Calculated properties

Q: What does r²SCAN+rVV10 give for RhLaH (Cmcm, orthorhombic)?
A: The crystallographic density Dx is 7.68 g/cm³, the formation energy with respect to competing phases is 184 meV atom⁻¹, the energy of cohesion is 4.68 eV atom⁻¹ and the N(EF) is 0.41 per eV per atom.

Task: estimate the r2SCAN meta-GGA result for IrRhYSi2 (P4/nmm, tetragonal).
Answer: crystallographic density Dx 8.96 g/cm³, formation energy with respect to competing phases 7 meV atom⁻¹, energy of cohesion 6.39 eV atom⁻¹ and N(EF) 0.40 per eV per atom

Task: estimate the r2SCAN meta-GGA result for NpGeAs (P21/m, monoclinic).
Answer: crystallographic density Dx 9.07 g/cm³, formation energy with respect to competing phases 143 meV atom⁻¹, energy of cohesion 4.48 eV atom⁻¹ and N(EF) 0.16 per eV per atom

Task: estimate the VASP (mBJ) result for 1.05 µm of AlAs, doped to 1e15 cm⁻³.
Answer: VBR 52.8 V, Eth for electron-initiated impact ionization 3.51 eV and drift velocity of electrons at the breakdown electric field 0.631 10⁷ cm/s

Task: estimate the DFT code (r²SCAN) result for lithium-doped Cu2O with a dopant concentration of 10^18 cm⁻³, annealed at 400 °C after growth at 600 °C, an anion share of 0.2 and a hydrogen partial pressure of 10^−1 bar (remark: hydrogen from H2 or its compound with the anion, whichever gives it the lower chemical potential).
Answer: acceptor ionization energy 0.145 eV and base-10 logarithm of the compensating charge per cubic centimeter 13.69

Task: estimate the DFT code (r²SCAN) result for BP (dopant: Be, doping density: 10^18.95/cm³, growth: 1100 °C at anion share 0.35) (remark: in holes, at the solubility limit).
Answer: log10 of the doping limit in cm⁻³ 19.35

Task: estimate the HSE06 hybrid DFT result for TiO5Se (P4/n, tetragonal).
Answer: calculated Eg^dir 4.60 eV

Q: What does r²SCAN+rVV10 give for PdPbO4 (P2/c, monoclinic)?
A: The formation energy is -0.7 eV atom⁻¹.

Task: estimate the DFT code (r²SCAN) result for phosphorus-doped ZnTe containing 10 mol% CdTe, with a dopant concentration of 10^19.12 cm⁻³, after growth in 10^0 bar of hydrogen at 1000 °C and anion share 0.42 followed by annealing at 400 °C.
Answer: base-10 logarithm of the hole concentration per cm³ 19.13, acceptor ionization energy 0.0452 eV, base-10 logarithm of the compensating charge per cubic centimeter 13.18 and chemical-potential supersaturation -0.570 eV

Q: What does r2SCAN meta-GGA give for RuFe4Si5 (P4/mmm, tetragonal)?
A: The volume per atom is 11 Å^3/atom.

Q: What does r2SCAN meta-GGA give for Ga3Ti5 (P63/mcm, hexagonal)?
A: The magnetic moment per atom is 0.2 μB per atom.

Q: What does BEEF-vdW give for Pd2Re3 (P-3m1, trigonal)?
A: The volume per atom is 15 Å^3/atom.

Q: What does VASP (PBEsol with hybrid band edges) give for arsenic-doped ZnTe with a dopant concentration of 10^18.06 cm⁻³, annealed at 500 °C after growth at 1000 °C, an anion share of 0.48 and a hydrogen partial pressure of 10^−1 bar (remark: in holes, at the solubility limit)?
A: The log10 of the doping limit in cm⁻³ is 19.26.

Q: What does our DFT code (PBEsol) give for TiN: the TiN(001) surface with 1 Cl, 1 O and 1 Ti added, structure a7f7f5?
A: The E − E_initial is -0.62 eV.

Q: What does r2SCAN meta-GGA give for Rh2CsSb2 (I4/mmm, tetragonal)?
A: The formation energy is -0.6 eV atom⁻¹.

Q: What does DFT (PBE) give for the Cl–Si–O–Si–OH dimer configuration under −1% strain?
A: The strain and steric energy penalty is 0.03 eV per dimer and the E_ion is 5.62 eV.